DFT results

When trigonal LiInP₂Se₆ in P3̄1c is calculated with r2SCAN+rVV10 with independent particles and HSE06's gap, at 589 nm, the birefringence at 589 nm (if below the direct band gap) is 0.455 and the real part of the refractive index at 589 nm (provided the direct gap exceeds the photon energy) is 2.96.
We ran r2SCAN with independent particles and HSE06's gap, at 589 nm on triclinic Hg₃Ge₃Si₅O₁₇ in P1 and found that its birefringence at 589 nm (if below the direct band gap) is 0.589 and its real part of the refractive index at 589 nm (provided the direct gap exceeds the photon energy) is 2.01.
We ran r2SCAN with independent particles and HSE06's gap, at 589 nm on CsInF2 in C2/c and found that its birefringence at 589 nm (if below the direct band gap) is 0.230 and its real part of the refractive index at 589 nm (provided the direct gap exceeds the photon energy) is 1.95.
We ran r2SCAN+rVV10 with independent particles and HSE06's gap, at 589 nm on triclinic CuP₄S₃I in P1̄ and found that its birefringence at 589 nm (if below the direct band gap) is 0.254 and its real part of the refractive index at 589 nm (provided the direct gap exceeds the photon energy) is 2.64.
When orthorhombic GaO in Pnnm is calculated with r2SCAN+rVV10 with independent particles and HSE06's gap, at 589 nm, the birefringence at 589 nm (if below the direct band gap) is 0.240 and the real part of the refractive index at 589 nm (provided the direct gap exceeds the photon energy) is 2.06.
We ran r2SCAN with independent particles and HSE06's gap, at 589 nm on orthorhombic CsMoAsO₆ in Ima2 and found that its birefringence at 589 nm (if below the direct band gap) is 0.116 and its real part of the refractive index at 589 nm (provided the direct gap exceeds the photon energy) is 2.29.
When tetragonal SrHgTi₂O₆ in P4₂/nmc is calculated with r2SCAN with independent particles and HSE06's gap, at 589 nm, the birefringence at 589 nm (if below the direct band gap) is 0.053 and the real part of the refractive index at 589 nm (provided the direct gap exceeds the photon energy) is 2.55.
When monoclinic SrTi(PO₄)₂ in C2/c is calculated with r2SCAN with independent particles and HSE06's gap, at 589 nm, the birefringence at 589 nm (if below the direct band gap) is 0.079 and the real part of the refractive index at 589 nm (provided the direct gap exceeds the photon energy) is 1.82.
When KMoO2(AsO4) in Fddd is calculated with r2SCAN with independent particles and HSE06's gap, at 589 nm, the birefringence at 589 nm (if below the direct band gap) is 0.138 and the real part of the refractive index at 589 nm (provided the direct gap exceeds the photon energy) is 1.86.
We ran r2SCAN with independent particles and HSE06's gap, at 589 nm on MgSn4O2(BO3)2 in P-4 and found that its birefringence at 589 nm (if below the direct band gap) is 0.109 and its real part of the refractive index at 589 nm (provided the direct gap exceeds the photon energy) is 2.14.
When rhombohedral Hg₃SnF₆ in R3̄ is calculated with r2SCAN+rVV10 with independent particles and HSE06's gap, at 589 nm, the birefringence at 589 nm (if below the direct band gap) is 0.997 and the real part of the refractive index at 589 nm (provided the direct gap exceeds the photon energy) is 2.25.
When orthorhombic MgTe₂O₅ in Pbcn is calculated with r2SCAN with independent particles and HSE06's gap, at 589 nm, the birefringence at 589 nm (if below the direct band gap) is 0.092 and the real part of the refractive index at 589 nm (provided the direct gap exceeds the photon energy) is 2.12.
When trigonal HfSb₂O₆ in P3 is calculated with r2SCAN with independent particles and HSE06's gap, at 589 nm, the birefringence at 589 nm (if below the direct band gap) is 0.078 and the real part of the refractive index at 589 nm (provided the direct gap exceeds the photon energy) is 2.22.
When cubic Rb₂LiScCl₆ in Fm3̄m is calculated with r2SCAN+rVV10 with independent particles and HSE06's gap, at 589 nm, the birefringence at 589 nm (if below the direct band gap) is 0.000 and the real part of the refractive index at 589 nm (provided the direct gap exceeds the photon energy) is 1.76.
We ran r2SCAN+rVV10 with independent particles and HSE06's gap, at 589 nm on NaGe2N3 in Cmc21 and found that its birefringence at 589 nm (if below the direct band gap) is 0.055 and its real part of the refractive index at 589 nm (provided the direct gap exceeds the photon energy) is 2.14.
When trigonal Ca₄AsCl₅ in P3̄m1 is calculated with r2SCAN with independent particles and HSE06's gap, at 589 nm, the birefringence at 589 nm (if below the direct band gap) is 0.015 and the real part of the refractive index at 589 nm (provided the direct gap exceeds the photon energy) is 1.97.